We ran DD-RSH-CAM on Bi substituting for Ge in ordered Ge₀.₂₅Si₀.₇₅ (P4̄m2, tetragonal) (ordered alloy) and found that its shortest Bi–Si bond length, q = +1 is 2.60 Å, its Bi off-site displacement, q = +1 is 0.01 Å, its shortest Bi–Si bond length, q = 0 is 2.63 Å and its Bi off-site displacement, q = 0 is 0.05 Å.

We ran r2SCAN on Bi substituting for C in 4H-carborundum (at the 2b Wyckoff position with 4 Si nearest neighbours, average distance 1.88 Å) and found that its shortest Bi–Si bond length, q = +2 is 2.36 Å, its Bi off-site displacement, q = +2 is 0.04 Å, its shortest Bi–Si bond length, q = +1 is 2.35 Å, its Bi off-site displacement, q = +1 is 0.02 Å, its shortest Bi–Si bond length, q = 0 is 2.34 Å and its Bi off-site displacement, q = 0 is 0.04 Å.